Computed values

crystal; space group; method; remark; energy relative to the fcc structure [meV/atom]
Pt; Im-3m; revPBE; doubtful: it includes the strain energy of another functional's geometry; 101.5
body-centered cubic silver; -; EAM (force field); -; 32.90
hcp copper; P6₃/mmc, no. 194; r²SCAN; doubtful: it includes the strain energy of another functional's geometry; 8.48
Ce; Im-3m; PET-OMat-S (machine-learned potential); -; 260.9